1. wurtzite ZnO with Cd on 25% of the cation sites, (0001) film at +3% biaxial strain, one quasi-random Zn36Cd12O48 cell, uniform polarization reversal through the layered hexagonal structure: DFT-PBEsol (remark: not checked against measurements) switching barrier 107.2 meV per formula unit, energy of the reversed state relative to the start, with the dopants left in place 0.6 meV per formula unit, spontaneous polarization (half the charge switched along c) 66.1 μC/cm²
2. anatase titanium dioxide, defect pair of an Al substitutional on Ti and an Y substitutional on Ti, charge -1, spin 1/2, about Cs symmetry, nucleus: O with 3 Ti at 1.92 to 2.00 Å, 2.69 Å from the atom with the most spin, mean of 2 alike: PBEsol on HSE06 geometries (remark: this charge is never the stable one; the sign means little, as η is near 1) quadrupole coupling eQVzz/h of ¹⁷O -1.05 MHz
3. cubic yttria, Bi substitutional on Y, charge +1, spin 1/2, on the Y site with 6 O at a mean 2.28 Å, about S6 symmetry, nucleus: Y with 6 O at 2.22 to 2.37 Å, 3.55 Å from the atom with the most spin, mean of 6 alike: r²SCAN on HSE06 geometries (remark: this charge is never the stable one) net spin on the atom (in its Voronoi cell) 0.002 electrons
4. C (carbon) [Fd-3m], substitutional Se, charge -1, spin 1/2, about Cs symmetry, nucleus: C with 3 C at 1.51 to 1.52 Å and 1 Se at 1.87 Å, 1.87 Å from the atom with the most spin, the higher in isotropic coupling's size of 2 such: hybrid DFT (HSE06) (remark: this charge is never the stable one; probably depends on the cell's size) isotropic ¹³C hyperfine coupling a 148 MHz, axial ¹³C hyperfine coupling b (A∥ = a + 2b) 9.09 MHz, net spin on the atom (in its Voronoi cell) 0.095 electrons, net s spin on the atom (in its PAW sphere) 0.020 electrons, net p spin on the atom (in its PAW sphere) 0.051 electrons
5. CCHCHC on Rh(211) with 16.9 preadsorbed O atoms per nm², slab area 1.07 × 10⁻¹⁴ cm² per cell: rev-vdW-DF2 (remark: the surface itself rearranges; the layer rearranges into a higher form than its reference, and a lower one may exist; an adsorbed state may be short-lived; the layer has a lower arrangement that the search missed; may include a further rebuilding of the surface; the layer is metastable) net Bader charge on the adsorbate -0.41 e, work function change on adsorption -0.22 eV, highest harmonic wavenumber of the adsorbate 3070 cm-1
6. short-circuited TiC(111)/Pca2_1-ZrO₂(001)/TiC(111) heterostructure with each electrode terminated by its Ti plane, 8 cation layers thick, TiC (NaCl structure) strained to the film's in-plane lattice, single-domain state, abrupt interfaces, polarization zero at cubic fluorite: r²SCAN+rVV10 (remark: the same calculation in HSE06 missed its lab check; the film became distorted at an interface) electron barrier (interface that the polarization points away from) 0.53 eV, electron barrier (interface that the polarization points toward) 0.40 eV, hole barrier (interface that the polarization points away from) 3.87 eV, hole barrier (interface that the polarization points toward) 4.00 eV
7. atomic I adsorbed on Al/Cu-terminated θ-CuAl2(101): rev-vdW-DF2 zero-point energy change on adsorption 0.01 eV, net Bader charge on the adsorbate -0.58 e, work function change on adsorption (one adsorbate per 1.41 nm²) 0.03 eV, highest harmonic wavenumber of the adsorbate 117 cm-1
8. Co/Si-terminated CoSi₂(110) with one Co atom 3.8 Å below the surface replaced by Ga: RPBE on rescaled rev-vdW-DF2 geometries (remark: the same calculation in rev-vdW-DF2 missed its lab check on pure metals) substitution energy (Ga taken from gaseous GaH3 minus 3/2 H2, Co returned to ferromagnetic solid Co) 1.16 eV
9. free-standing TiO₂ in the rutile structure (P42/mnm, (110) slab, thickness = 6 cation layers), p(2×1), clean surfaces, 1 Zr on Ti sites per 38 Å², dopants one cation layer below the surface: r²SCAN on r²SCAN+rVV10 geometries (remark: not checked against measurements) solution energy (taking up monoclinic ZrO2 and giving off rutile TiO2) 0.639 eV per Zr, change on doping in the vacuum-level step (face near the dopants minus far face) 0.23 eV
10. Ru (ruthenium) [Fm-3m], under (111)[-1-12] shear, all other stress components relaxed: DFT (r2SCAN) strain normal to the plane (at 1.4% shear strain) 0.0 %, strain normal to the plane (at 3.5% shear strain) 0.1 %, strain normal to the plane (at 7% shear strain) 0.2 %
11. amorphous 1:4:1 indium-gallium-zinc oxide, H atom (neighbours Zn at 1.73 Å (which has 3 O), Ga at 1.77 Å (4 O); nearest O at 2.51 and 2.59 Å) at an O vacancy holding two H (charge 0; as two H on metals; the missing O was bonded to 1 In, 1 Ga and 1 Zn; nearest metals Zn at 2.1 Å, Ga at 2.2 Å, In at 2.6 Å, Ga at 2.8 Å and Zn at 3.1 Å): LAK on r²SCAN geometries (remark: such values missed their lab check, which had only other elements; a learned potential made the glass) quadrupole coupling C_Q of ²H 0.070 MHz, field-gradient asymmetry η 0.07
12. Ge(100)-(2×1) slab with one OH at the same end of every dimer in a row and one H at the opposite end, surface Ge atom (bonded to 3 Ge, and to Cl of the adsorbate; 1.7 Å below the adsorbate-free surface's top heavy atom) beside reacted Cl2 (split into Cl (on Ge) and Cl (with no bond to the surface)), at a coverage of 0.78/nm²: r²SCAN+rVV10 (remark: other products may be lower) shortest bond length Ge-Ge 2.44 Å, longest bond length Ge-Ge 2.55 Å, bond length Ge-Cl (to the adsorbate) 2.22 Å
13. hydroxyl-covered wurtzite-type ZnO(0001) bearing 5.6 bridge-bonded OH groups per square nanometer, O atom (in CH3O; bonded to C, and to 3 Zn of the surface) of the adsorbed product of the step OH* + MeOH → OMe* + H2O, at a coverage of 0.92/nm²: HSE06 ΔSCF on r²SCAN+rVV10 geometries (remark: not checked against measurements; the slab has an unscreened polarization field; the product may have lower forms) core-level O 1s binding-energy shift (relative to O bonded to H and C in gaseous MeOH) -4.80 eV
14. amorphous In-Ga oxide (In:Ga = 1:5), Ga atom (bonded to 4 O at 1.80 to 1.86 Å), defect-free, quenched sample 8: r²SCAN with semicore states (remark: such values missed their lab check; a learned potential made the glass) quadrupole coupling C_Q of ⁷¹Ga 21.1 MHz
15. GaN (gallium nitride), Co substitutional on Ga, defect charge +2, concentration 1e20 cm⁻³, carrier-phonon scattering not included: PBEsol (partly with r²SCAN force constants) + T-matrix and Boltzmann transport (remark: the same calculation in r2SCAN missed its lab check on dopants that give free carriers; the defect's scattering is probably a little low; the change in the bonds probably reaches beyond the atoms calculated; from a small supercell, whose images affect the defect strongly) lattice thermal conductivity at 300 K (perpendicular to c) 154 W/(m K), lattice thermal conductivity at 300 K (along c) 147 W/(m K)
16. Nb (niobium) [Im-3m], under (112)[11-1] shear, all other stress components relaxed: DFT (r2SCAN) (remark: the structure may change to another form before the highest stress) strain normal to the plane (at 8.8% shear strain) 3.6 %, strain normal to the plane (at 10.5% shear strain) 4.0 %, strain normal to the plane (at 14% shear strain) 4.5 %, strain normal to the plane (at 17.5% shear strain) 5.0 %, strain normal to the plane (at 21% shear strain) 5.5 %, strain normal to the plane (at 24.5% shear strain) 5.9 %